First-principles data

MoS<sub>2</sub>(0001) [R3m] with a LiH(100) [Fm-3m] overlayer | r2SCAN+rVV10 | work per unit area to separate the interface into two free surfaces 0.345 J m-2 | d<sub>min</sub> (film–substrate) 2.79 Å | interfacial dipole shift -0.170 eV
C2/c LuNbO4(010) on P63mc CdSe(11-20) | r2SCAN+rVV10 | work per unit area to separate the interface into two free surfaces 0.523 J m-2 | d<sub>min</sub> (film–substrate) 2.38 Å | interfacial dipole shift -0.0246 eV
CuGaS<sub>2</sub>(101) [I-42d] with a CuScO<sub>2</sub>(11-20) [P6<sub>3</sub>/mmc] overlayer | r2SCAN+rVV10 | work per unit area to separate the interface into two free surfaces 1.21 J m-2 | d<sub>min</sub> (film–substrate) 1.91 Å | interfacial dipole shift -1.65 eV
ScPdSb(110) [F-43m] with a Li(110) [Im-3m] overlayer | r2SCAN+rVV10 (remark: this method failed a lab check: work of separation) | work per unit area to separate the interface into two free surfaces 1.57 J m-2
BeSe(100) [F-43m] with a Sr<sub>2</sub>Nb<sub>5</sub>O<sub>9</sub>(001) [P4/mmm] overlayer | r2SCAN+rVV10 (remark: this method failed a lab check: work of separation) | work per unit area to separate the interface into two free surfaces 1.06 J m-2
film of CaNb<sub>2</sub>O<sub>6</sub>(110) [Pbcn] on RuAl<sub>2</sub>(101) [Fddd] | r2SCAN+rVV10 with HSE06 band edges | valence band offset ΔE<sub>v</sub> (positive if lower in the substrate) -4.49 eV | conduction band offset ΔE<sub>c</sub> (positive if lower in the substrate) 0.204 eV
film of ZrGeO<sub>4</sub>(001) [I4<sub>1</sub>/a] on ScAlN<sub>2</sub>(010) [Pmc2<sub>1</sub>] [wurtzite (10-10)], coincidence cell 2 | r2SCAN+rVV10 with HSE06 band edges | valence band offset ΔE<sub>v</sub> (positive if lower in the substrate) -2.32 eV | conduction band offset ΔE<sub>c</sub> (positive if lower in the substrate) -0.712 eV
ZnAl<sub>2</sub>Te<sub>4</sub>(100) [I-4] with a LaZn(100) [Pm-3m] overlayer | r2SCAN+rVV10 (remark: this method failed a lab check: work of separation) | work per unit area to separate the interface into two free surfaces 1.52 J m-2